Computed values

amorphous In-Ga-Zn oxide (In:Ga:Zn = 2:2:1), O atom (bonded to 2 In and 2 Ga at 1.80 to 2.29 Å), defect-free, quenched sample 4
functional: LAK on r²SCAN geometries
remark: such values missed their lab check; a learned potential made the glass
¹⁷O quadrupole coupling constant (C_Q): -3.55 MHz

amorphous InGaZnO_x (In/Ga/Zn molar ratio 3/2/1), O atom (bonded to 1 In and 2 Ga; 3.04 Å from the defect) at an O vacancy holding one H (charge +1; as H on metal; the missing O was bonded to 2 In, 1 Ga and 1 Zn; nearest metals Ga at 1.9 Å, Zn at 2.5 Å, In at 2.7 Å, In at 3.1 Å and In at 3.6 Å)
functional: DFT (r2SCAN)
remark: such values missed their lab check; a learned potential made the glass; the sign means little, as η is near 1
¹⁷O quadrupole coupling constant (C_Q): 3.94 MHz
EFG asymmetry parameter η: 1

glassy InGaZnO4, O atom (bonded to 1 In, 1 Ga and 1 Zn; 3.14 Å from the defect) at an O vacancy holding one H (charge -1; as H on metal; the missing O was bonded to 1 In, 1 Ga and 1 Zn; nearest metals Zn at 2.0 Å, In at 2.1 Å, Ga at 2.2 Å, Ga at 2.6 Å and Ga at 2.9 Å)
functional: HSE06 on r²SCAN geometries
remark: such values missed their lab check; a learned potential made the glass; it may ionize in a larger cell; metals trap two of the electrons, and in HSE06 such forms are almost never as stable as charge +1
¹⁷O quadrupole coupling constant (C_Q): 4.95 MHz

gallium zinc oxide (amorphous, 1 Ga per 1 Zn), O atom (bonded to 4 Zn; 3.90 Å from the defect) at interstitial H (charge -1; as H on metal; nearest metals Zn at 1.7 Å, Zn at 1.9 Å, Ga at 2.4 Å, Ga at 3.2 Å and Zn at 3.3 Å)
functional: LAK on r²SCAN geometries
remark: such values missed their lab check; a learned potential made the glass; usually not the lowest form at this charge
¹⁷O quadrupole coupling constant (C_Q): 1.33 MHz